Computed values

Formula; Space group; Functional; Volume per atom [Å³/atom]
ZnAu2SiSe4; I-4; DFT (r2SCAN); 23.7